Simulation summary

| Formula | Symmetry | Case | Theory | Remark | Result |
|---|---|---|---|---|---|
| S3SeZn4 | P3m1, No. 156 | neutral Zn monovacancy (V(Zn)) (site 4 of 4), 32-site supercell | PBEsol | doubtful | total spin magnetic moment of the cell 0.184 μB; maximum site-projected spin moment 0.030 μB |
| Ag2InGaTe4 | I-4 | Sn substituting for Ga, 1 in 4 | HSEsol | doubtful | total spin magnetic moment of the cell 1 μB |
| lithium copper indium selenide (LiCuIn2Se4) | I-4, No. 82 | Ti atom occupying an In lattice site (Ti(In)) (site 1 of 2), Ti doping level: 25% | PBE | - | total spin magnetic moment of the cell 0.959 μB; maximum site-projected spin moment 0.664 μB |
| antifluorite potassium hexachloroplatinate | - | neutral Cl monovacancy (V(Cl)), 36-site supercell | PBEsol | - | total spin magnetic moment of the cell 0.999 μB; maximum site-projected spin moment 0.468 μB |